{"compound": "moissanite-6H (silicon carbide)", "method": "r2SCAN", "remark": "doubtful: it includes the strain energy of another functional's geometry", "formation energy from the elements [eV/atom]": -0.36, "experiment": "formation enthalpy = -65.2 kJ/mol (6H, 298 K)"}
{"compound": "Sr6GaN5", "space_group": "P63/mcm", "method": "PBE", "formation energy from the elements [eV/atom]": -0.58}
{"compound": "ScGaN2", "space_group": "R-3m", "method": "PET-OMAD-S (machine-learned potential)", "formation energy from the elements [eV/atom]": -1.11}
{"compound": "AlIn3SbAs3", "space_group": "P3m1, no. 156", "method": "LDA", "formation energy from the elements [eV/atom]": -0.18}